Simulation summary

1. am-InGaZnO4, Zn atom (neighbours O at 1.85, 1.90 and 2.00 Å; nearest metal Zn at 3.00 Å; 2.04 Å from the defect) at an O vacancy (charge +2; the missing O was bonded to 1 Ga and 2 Zn; nearest metals Zn at 2.0 Å, Zn at 2.0 Å, Ga at 2.6 Å, Ga at 2.9 Å and In at 3.7 Å): LAK ΔSCF on r2SCAN geometries (remark: not checked against measurements; a learned potential made the glass; includes a lasting rearrangement of the glass; without the cell's charged background, about 0.2 eV higher per unit of positive charge) core-level Zn 2p binding-energy shift (relative to its element's mean in the defect-free film) 0.93 eV